Computed values

crystal & symmetry & system & theory & E_bind (single Ca interstitial) [eV] & single-Ca insertion potential [V] & V(host + one Ca atom) − V(host) [Å^3] & change in the cell's net magnetic moment due to a single calcium interstitial [μ_B] \\
\hline
Y5Gd3O12 & P1 & Ca interstitial (Ca_i) & r2SCAN & -3.10 & -1.55 & 12.5 & 0.00 \\